Simulation summary

Calculations on chalcopyrite As₂CdSi in I-42d, No. 122 (ε_biax = +1.5% in the (001) plane) with PBE (remark: doubtful: the gap is so narrow that the bands may be inverted) yield a CBM effective mass of 0.03 m0. With WC, we obtain for NiZnTi2O6 in R3 (-1% uniaxial strain along [1-100]) (remark: doubtful) a CBM effective mass of 2.70 m0. Calculations on Ce2ZrO6 in P-3m1 with PBE (remark: doubtful) yield a CBM effective mass of 3.36 m0. Calculations on O₆Pb₂SnTi in P4mm, No. 99 with PBEsol yield a CBM effective mass of 0.49 m0. Calculations on CaO₄SrTi in I4mm, No. 107 (ε_biax = -2% in the (001) plane) with RPBE (remark: doubtful) yield a CBM effective mass of 0.59 m0. Calculations on CuKN₂Ti in P-4m2, No. 115 with LDA (VWN) yield a CBM effective mass of 0.45 m0. Calculations on MgS in Fm-3m, No. 225 (using the MgSe cell parameters) with PW91 yield a CBM effective mass of 0.33 m0. Calculations on In₂N₄ScY in C2/m, No. 12 with LDA yield a CBM effective mass of 0.20 m0. With r2SCAN, we obtain for Cu₂LiNaSe₂ in Immm, No. 71 a CBM effective mass of 0.39 m0. Calculations on CdO₃Zr in R3c, No. 161 (biaxially strained by +1% in the (10-10) plane, cell otherwise fixed) with AM05 yield a CBM effective mass of 0.41 m0. With LDA, we obtain for InB2N3 in P63/mcm a CBM effective mass of 0.33 m0. Calculations on CdMnTi2O6 in R-3 (R-3 order with 100% unlike pairs) with PBE yield a CBM effective mass of 2.87 m0. With r2SCAN, we obtain for BaFe2TiO6 in R3 (+2% uniaxial strain along [0001]) (remark: doubtful) a CBM effective mass of 4.67 m0. With mBJ, we obtain for CrNaO₂ in C2/m, No. 12 (ε_biax = +3% in the (001) plane) (remark: doubtful) a CBM effective mass of 1.87 m0. Calculations on N₈Si₅Zr in Pm, No. 6 with AM05 yield a CBM effective mass of 1.09 m0. Calculations on HfO₄Zr in Pc, No. 7 with PBEsol yield a CBM effective mass of 1.89 m0. Calculations on BrCsGeI₂ in Pmmm, No. 47 (ε_biax = +2% in the (001) plane) with r2SCAN yield a CBM effective mass of 0.22 m0. With mBJ, we obtain for MgS₃SeZn₃ in R3m, No. 160 (uniaxial strain ε = +1% along [1-100]) a CBM effective mass of 0.27 m0. Calculations on NbO₅Ta in Pm, No. 6 (ε_biax = -1% in the (010) plane) with LDA (remark: doubtful) yield a CBM effective mass of 0.44 m0. With LAK, we obtain for InSc2AlO6 in R3 (+0.5% biaxial strain in the (0001) plane) a CBM effective mass of 0.52 m0. With r2SCAN, we obtain for La₄O₉Y₂ in R3, No. 146 (ε_biax = +1% in the (0001) plane) a CBM effective mass of 1.10 m0. Calculations on HgMg₂O₃ in P-3m1, No. 164 with PBEsol yield a CBM effective mass of 0.21 m0. Calculations on Pb₅S₂Se₂Te in I4mm, No. 107 with PBEsol yield a CBM effective mass of 0.88 m0. With PBEsol, we obtain for tetragonal BaO2 in I4/mmm (+2% uniaxial strain along [100]) a CBM effective mass of 0.57 m0. Calculations on O₂Si in Ima2, No. 46 (ε_biax = +0.5% in the (001) plane) with revPBE+D3 (remark: doubtful: it relaxed to a cell whose proportions differ from the given one's by over 8%) yield a CBM effective mass of 1.20 m0. When O2Si (amorphous) is measured, the electron mass is 0.5 m_e (film, tunnelling effective mass, thermally grown thin oxide, Fowler-Nordheim tunnelling). With optB88-vdW, we obtain for monoclinic HfO₂ (uniaxial strain ε = -2% along [001]) a CBM effective mass of 1.27 m0. With LDA, we obtain for WGeSi2O8 in P3m1 a CBM effective mass of 1.86 m0. Calculations on CNa₂SeZn₂ in P4mm, No. 99 (uniaxial strain ε = +2.4% along [001]) with vdW-DF-cx yield a CBM effective mass of 0.12 m0. With PBEsol, we obtain for F₆MgRb₂Zn in P4/mmm, No. 123 (ε_biax = +1.5% in the (001) plane) a CBM effective mass of 0.52 m0. With PBE, we obtain for Li₂MgO₈P₂Pb in P-3, No. 147 (using the Li₂BaMgP₂O₈ cell parameters) (remark: doubtful) a CBM effective mass of 0.73 m0. With r2SCAN, we obtain for AlGaLu₂O₆ in R3, No. 146 a CBM effective mass of 0.40 m0. With PBE, we obtain for Al₂CdGeO₆ in R3, No. 146 a CBM effective mass of 0.28 m0.